Simulation summary

Nb3Mo2Ru (space group P4/mmm, no. 123) / r2SCAN meta-GGA / calculated band gap: 0.00 eV
FrAcPo2 (space group R-3m) / r2SCAN+rVV10 / volume: 49.2 A^3/atom
Rh5Ge2As (space group Pbam) / r2SCAN meta-GGA / E_form: -0.46 eV/atom
C2H6O6P2Pu (space group P21/c) / r2SCAN+rVV10 / magnetic moment: 0.24 μ_B/atom
ScZrFe10 (space group Pmmm) / r2SCAN meta-GGA / avg. Bader vol. (Sc): 11.3 Å^3 / avg. Bader vol. (Zr): 14.7 Å^3 / avg. Bader vol. (Fe): 14.1 Å^3
AgPtO2 (space group P2/m, no. 10) / r2SCAN meta-GGA / volume: 13.6 A^3/atom
Cs2RbPdO2 (space group Pnnm) / HSE06 hybrid DFT / calculated lowest direct bandgap: 1.85 eV
Rb2UO2S2 (space group C2/m, no. 12) / HSE06 hybrid DFT / calculated band gap: 2.71 eV
C12H9Cl2CuN3S (space group Cc, no. 9) / r2SCAN+rVV10 / conduction-band effective mass: 9.50 m_0
C32H34 (space group P-1) / r2SCAN+rVV10 / dNN(C–H): 1.08 Å / minimum C–C interatomic distance: 1.39 Å
Ca5Ge2P (space group Pbam, no. 55) / r2SCAN meta-GGA / dNN(Ca–P): 2.79 Å / dNN(Ca–Ge): 3.10 Å
Zr4Mn7Ge6 (space group Im-3m) / r2SCAN meta-GGA / EFG tensor eigenvalue Vzz for Zr: 7.54 ×10²¹ V/m² / ηQ(Zr): 0.00 / Zr NQCC (absolute value): 32.1 MHz / highest Zr NQR frequency: 9.63 MHz / EFG tensor eigenvalue Vzz for Ge: 4.70 ×10²¹ V/m² / ηQ(Ge): 0.00